rhombohedral NdZnPO (R-3m, no. 166) by r2SCAN -> theoretical density 5.99 g/cm³, ΔE vs. competing phases -94 meV atom⁻¹